Simulation summary

a-HfO2 with 6.7 OH/nm², reaction O-H* + ZrCl4 → O-ZrCl3* + HCl (first ligand exchange), lateral cell area of 1.19 nm² | r2SCAN+rVV10 (remark: one patch of a glass that a learned potential made; the saddle may be that of another motion) | zero-point energy correction to the activation energy from the adsorbed state -0.10 eV | ZPE correction to the apparent activation barrier, measured from the separated reactants -0.08 eV
clean TiN(100) surface, reaction AlMe2(OiPr) → AlMe(OiPr)* + Me* (AlMe2(OiPr) = isopropoxodimethylaluminium), slab cell with a surface area of 1.16 nm² | optB88-vdW//r2SCAN+rVV10 (remark: r2SCAN+rVV10 missed its lab check on barriers) | activation energy E_a referenced to the adsorbed state 1.96 eV | E_TS relative to the separated reactants -0.69 eV
excess Al atom in non-crystalline La2Si2O7, q = +2, midgap Fermi level, mean over the most stable site in each supercell | r2SCAN+rVV10 on r2SCAN geometries (remark: not checked against measurements; a learned potential made the glass; charge or spin leaves the guest in some cells) | formation energy in the Al-rich limit (bulk Al reference) -1.80 eV | solution energy relative to an isolated Al atom -5.54 eV
amorphous In-Ga mixed oxide with a molar In-to-Ga ratio of 1:5, Ga atom (with a share of the trapped electrons; neighbours O at 1.91, 1.94, 2.05 and 2.14 Å; nearest metal In at 2.64 Å; 1.76 Å from the defect) at an O vacancy (charge 0; the missing O was bonded to 1 In and 2 Ga; nearest metals In at 1.5 Å, Ga at 1.8 Å, Ga at 2.5 Å, Ga at 3.4 Å and Ga at 3.7 Å) | HSE06 ΔSCF on r2SCAN geometries (remark: not checked against measurements; a learned potential made the glass) | ΔE_B(Ga 2p) with respect to the pristine-film Ga average -0.30 eV
Si(nPr)Cl3 adsorbed on amorphous SiO2 with 2.1 OSiMe3 and 2.1 OH per nm², coverage 0.69 per nm², intact | r2SCAN+rVV10 (remark: distant slab atoms move, so it may depend on the cell's size; one small patch, and a learned potential made the glass; the surface is metastable, as it has a lower form) | Q_Bader(adsorbate), net 0.02 e | vacuum energy level shift on adsorption 0.06 eV
two-atom system of uncharged Si and Zr in free space, lowest electronic state found, classical scattering, repulsive part of the potential, Si projectile on a stationary Zr target, lab-frame energy | scalar-relativistic r2SCAN (remark: not checked against measurements) | nuclear stopping cross-section S_n(E) at E = 131 eV 182 eV Å² | nuclear stopping cross-section S_n(E) at E = 392 eV 320 eV Å² | nuclear stopping cross-section S_n(E) at E = 1308 eV 509 eV Å² | nuclear stopping cross-section S_n(E) at E = 3924 eV 723 eV Å²
the gas-phase ion-pair formation e⁻ + Al(AsH3) → Al⁻ + AsH3⁺ + e⁻ | CCSD(T)//ωB97X-D3(BJ) (remark: not checked against measurements) | 0 K thermochemical limit for the reaction 9.44 eV
reaction Ni(CH2CHCH)* → Ni* + CH2CHCH* on Al/Ni-terminated NiAl(110) precovered with 6.4 Al(CH3) per nm², lateral cell area: 0.94 nm² | harmonic transition-state theory on optB88-vdW//rev-vdW-DF2 (remark: the same calculation in rev-vdW-DF2 missed its lab check on clean surfaces' barriers; the layer rearranges into a higher form than its reference, and a lower one may exist; an adsorbed state may be short-lived; the barrier may be far too high, as the path may not begin at the reactant's lowest pose; the saddle has no imaginary mode on a rigid slab; the barrier may be too low, as DFT didn't follow the whole path) | log10 of the forward rate constant in s⁻¹ at 200 °C 1.7 | log10 of the forward rate constant in s⁻¹ at 300 °C 3.7 | log10 of the forward rate constant in s⁻¹ at 400 °C 5.0 | log10 k_b (s⁻¹ per site, unit coverages) at 300 °C 1.8
Gd/Nb co-substituted Pca2₁ ZrO2 (Gd on 3.12% of cation sites, Nb on 3.12% of cation sites), fully relaxed, one Zr30GdNbO64 SQS, uniform shift-across (SA) switching path through Pbcm, O passing through the cation planes | r2SCAN+rVV10 (remark: 4f levels left out) | volume per cation site (TS) 33.18 Å³ | computed bandgap energy (at the transition state) 3.75 eV
the gas-phase dissociative electron attachment e⁻ + 4-ClC6H4NH2 → C6H6N (SMILES Nc1cc[c]cc1) + Cl⁻, parent molecule: 4-chloroaniline | CCSD(T)//ωB97X-D3(BJ) (remark: not checked against measurements) | 0 K thermochemical limit for the reaction 0.63 eV
gaseous Hf(SiH3)Cl3 | PBE0-D3(BJ) | d(Hf-Si), centre to ligand 2.707 Å | d(Hf-Cl), centre to ligand 2.300 Å | intrinsic atomic orbital partial charge on the central hafnium 1.15 e | q_Bader(Hf), central atom 2.19 e
clean a-Al2O3 slab, Cl atom (bonded to Hf, and to Al of the surface; one of 2 alike) of intact adsorbed HfCl4, surface concentration Γ = 0.90 nm⁻² | r2SCAN on r2SCAN+rVV10 geometries (remark: one small patch, and a learned potential made the glass; at best metastable, as a reacted form is lower) | atoms-in-molecules (AIM) charge on Cl in the ground state -0.72 e | Q_Bader of Cl (final state, incl. core-hole charge) 0.03 e | screening electrons gained by the adsorbate with the core hole (Bader count, which overstates charge transfer) 0.15
CCHCHCHC(C)O + O → CCHCHCC(C)O + OH reaction with all species adsorbed on Ir(211) | harmonic transition-state theory on r2SCAN+rVV10//rev-vdW-DF2 (remark: the same calculation in rev-vdW-DF2 missed its lab check on barriers) | common logarithm of the rate constant of the forward reaction in s⁻¹ per site, at 200 °C and unit coverages -3.6 | common logarithm of the rate constant of the forward reaction in s⁻¹ per site, at 300 °C and unit coverages -0.6 | common logarithm of the rate constant of the forward reaction in s⁻¹ per site, at 400 °C and unit coverages 1.6 | log10 k_b (s⁻¹ per site, unit coverages) at 300 °C -0.3
HfSiO4 (I41/amd), vacancy of Si, charge -3, spin 1/2, about Cs symmetry, nucleus: Si with 4 O at 1.62 to 1.63 Å, 3.73 Å from the atom with the most spin | DFT-HSE06 (remark: this charge is never the stable one; the isotropic part lacks core polarization) | ²⁹Si A-tensor principal component of least magnitude -23.0 MHz | intermediate-magnitude principal value of the ²⁹Si hyperfine tensor -23.2 MHz | largest-magnitude principal value of the ²⁹Si hyperfine tensor -31.5 MHz
gas-phase oxidative addition of Si2H6 to Pt(CH3)2(CO) to form Pt(SiH3)2(CH3)2(CO) | ωB97X-D3(BJ) (remark: a species has a lower, rearranged form; the bond is only partly broken in the product) | ΔS_r(T = 298 K, P = 1 bar) -174.0 J/(mol K) | ZPE contribution to the enthalpy of reaction 10.5 kJ/mol
Pt7Cu (No. 225) | DFT-HSE06 (remark: not checked against measurements; this method has a lower state, which isn't used) | Fermi surface area (both spin channels included) 54.8 Å⁻² | v_F (Fermi-surface average) 6.74 ×10⁵ m/s | density of states at the Fermi level 0.990 states/(eV atom)
Cl/Si(100)-(2×1) (two Cl per dimer, one on each atom), one impact of a neutral 35 eV Ar atom, incident along the normal, aimed at a point 0.1 Å from the middle of the widest gap between the top atoms, on a line that passes 1.90 Å from Si 1.2 Å below the top and 0.15 Å from Si 2.5 Å below the top, slab at 0 K, at the moment of the greatest force on the projectile | DFT-r2SCAN (remark: not checked against measurements; one trajectory, not a mean) | E_pot − E_pot(slab at rest, projectile at ∞) 18.23 eV
a free-standing (001) film of 3 cation layers cut from α-PbO2-type (Pbcn) TiO2, indexed on a 4.5 × 5.5 × 4.9 Å cell, bare | one-shot HSE06 on r2SCAN+rVV10 orbitals and geometries (remark: not checked against measurements; these methods wrongly put other TiO2 phases below rutile) | relative energy E_rel (bulk P42/mnm rutile = 0) 671.6 meV per cation | bulk energy difference ΔE (parent crystal minus P42/mnm rutile) -8.7 meV per cation
amorphous In-Ga-Zn oxide (In:Ga:Zn = 2:2:1), O atom (bonded to 1 In, 2 Ga and 1 Zn; 3.44 Å from the defect) at interstitial H (charge +1; as a hydroxyl; nearest metals Zn at 2.4 Å, In at 2.4 Å, Zn at 2.6 Å, Ga at 2.7 Å and Zn at 2.9 Å) | LAK on r2SCAN geometries (remark: such values missed their lab check; a learned potential made the glass) | ¹⁷O NMR quadrupolar coupling parameter C_Q -2.42 MHz
bare W(110), reaction [C2H3O2]* + Ru(tmm)(CO)3 → [C2H3O2]Ru(tmm)(CO)2* + CO (Ru(tmm)(CO)3 = tricarbonyl(trimethylenemethane)ruthenium) at a full inhibitor layer of acetic acid (bound by AcOH → C2H3O2* + ½ H2; 7.4 per nm²), 1.48 nm² cell, gas at 10 Pa | transition-state theory on optB88-vdW//r2SCAN+rVV10 (remark: not checked against measurements; an unconfirmed saddle; with estimated vibrations) | log10 of the site-normalized net reaction rate in s⁻¹ at 150 °C, with competing channels neglected -15.6 | log10 of the site-normalized net reaction rate in s⁻¹ at 250 °C, with competing channels neglected -13.2 | log10 of the site-normalized net reaction rate in s⁻¹ at 350 °C, with competing channels neglected -11.6
H at the Σ13 (431)[-111] STGB in fcc Cu, one impurity atom per 0.98 nm² | DFT-r2SCAN (remark: only its sign was checked against measurements) | Rice-Wang embrittlement energy per solute atom, signed negative for embrittlers and positive for cohesion enhancers, solute at its lowest-energy site on either fracture surface -0.59 eV | change in work of separation per unit area (solute at its most stable site on either fracture surface) -0.10 J/m2
gaseous FeH(CO)4, name: tetracarbonylhydridoiron | ωB97X-D3(BJ) | Fe–H interatomic distance 1.526 Å | shortest center-to-ligand Fe-C distance 1.823 Å | longest centre–ligand distance r_max(Fe–C) 1.837 Å | smallest C–Fe–C bond angle 98 degrees | widest C–Fe–C angle 152 degrees | smallest ∠(C–Fe–H) 79 degrees
bcc Mo(110)/fcc Cu(111) interface with 28.4 O atoms/nm², layers listed bottom to top, 11:14 commensurate supercell, up to 1.7% strain, close-packed directions misaligned by 4° between successive crystals | LDA + Landauer transport (remark: the same calculation in r2SCAN missed its lab check on sharp joins of pure metals; an idealized interface; its magnetic state is unsure) | area-specific resistance 4.42 fΩ m² | mean electron reflectance for upward incidence from the lower Mo 84.4 % | average electron reflection coefficient, incident from the top Cu 83.0 % | Landauer–Büttiker conductance per unit area 0.1893 ×10¹⁵ S/m²
wurtzite AlN (10-10) slab model (space group P63mc, 6 cation layers, no substrate), 2 by 1 cell, each surface having taken up 2 HF for every 31 Å² | PBEsol on r2SCAN+rVV10 geometries (remark: not checked against measurements) | surface energy γ (mean of both faces, relative to the crystal and free HF at 0 K) -1.17 J/m2 | total energy minus the energies of bulk wurtzite (B4, P63mc) and isolated HF at 0 K -187.2 meV per cation | binding energy per adsorbed HF relative to the pristine film (negative for favorable binding) -3.389 eV
an intermediate of the gas-phase ligand exchange Ga(CH3)3 + Al(C2H5)3 → Ga(C2H5)(CH3)2 + Al(C2H5)2(CH3), singlet, with both the old and the new bonds | PW6B95-D3(BJ)//ωB97X-D3(BJ) (remark: not checked against measurements) | relative enthalpy ΔH at 298 K (isolated reactants taken as zero) -67.5 kJ/mol
tungsten disilicide, (3 2 -1)-oriented surface, C11b structure, unreconstructed, vicinal to (110), third lowest-energy edge termination in PBEsol at midway chemical potentials, whose least coordinated atom is W with 5 neighbours, with 1 fewer Si atom per period than the crystal and its terraces would have | RPBE on rescaled PBEsol geometries (remark: not checked against measurements) | work function φ 3.89 eV
antiparallel bilayer of HfSe2 on ZrSe2 midway between AbC AcB and AbC BaC stacking, stacking written from the bottom layer up, anion sites capitalized, lattice mismatch fully accommodated by strain | HSE06-D3(BJ) on r2SCAN+rVV10 geometries (remark: not checked against measurements) | ΔV (top vacuum − bottom vacuum) 22.7 mV
N DB with three Ga back bonds near the Si3N4/GaN interfaces on the polar faces, 0.8 Å into the GaN from interface 2, the N face, (000-1), of GaN against Si3N4, total charge 0, reaction: N• + H2 → N-H + H | RPBE (remark: one path at one site in one model; the released atom ends up bonded, not free; no saddle lies above both ends; not checked against measurements) | E_TS relative to neutral DB + H2(g) 0.78 eV
RuAl (Pm-3m), in tension along [111], other stresses relaxed | DFT-PBEsol | true tensile stress at 1% strain 3.20 GPa | true tensile stress at 2.5% strain 7.44 GPa | true tensile stress at 5% strain 13.2 GPa | true tensile stress at 7.5% strain 17.6 GPa | true tensile stress at 10% strain 20.7 GPa | true tensile stress at 12.5% strain 22.9 GPa
a-InGaZnO4 model prepared by cooling at 270 K/ps, O atom (bonded to 2 Ga and 1 Zn at 1.88 to 2.09 Å), defect-free quenched configuration #4 | r2SCAN with semicore states (remark: such values missed their lab check; a learned potential made the glass) | ¹⁷O NMR quadrupolar coupling parameter C_Q -3.87 MHz
dissociation of adsorbed NH2N into adsorbed NHN and H on the Hf/N-terminated HfN(100) surface | harmonic transition-state theory on optB88-vdW//rev-vdW-DF2 (remark: the same calculation in rev-vdW-DF2 missed its lab check on barriers; the program warned about an electronic state) | log10 of the forward rate constant in s⁻¹ at 200 °C 7.3 | log10 of the forward rate constant in s⁻¹ at 300 °C 8.3 | log10 of the forward rate constant in s⁻¹ at 400 °C 9.1 | log10 k_b (s⁻¹ per site, unit coverages) at 300 °C 0.7
capacitor at V = 0 (film: wurtzite Al0.67Sc0.33N (0001), both electrodes: TaC (111) with Ta termination), 8 cation layers, ordered alloy whose minority cations form zigzag chains, rocksalt TaC pseudomorphic to the film, single ferroelectric domain, abrupt junctions | TASK on r2SCAN+rVV10 geometries (remark: not checked against measurements; carriers spilled into the film in r2SCAN+rVV10, so barriers and fields reflect a pinned band edge, not the interface) | electric field in the film perpendicular to the interfaces (positive in the polarisation direction) -7.7 MV/cm